C10HgMn2O10 (P-1) was studied in HSE06 hybrid DFT, where its theoretical minimum vertical band gap equals 3.767 eV.
Within r2SCAN0, Ba₂CaUO₆ (Fm3̄m) is found to have a theoretical minimum vertical band gap of 5.207 eV.
Within DFT (PBEsol), ordered Ge₀.₄Si₀.₆ (Imma) (+2% biaxial strain in the (010) plane, other dimensions held) is found to have a theoretical minimum vertical band gap of 0.306 eV.
calcium metagermanate wollastonite (P1̄) (+2.4% biaxial strain in the (001) plane) was studied in HSE12s, where its theoretical minimum vertical band gap equals 5.608 eV.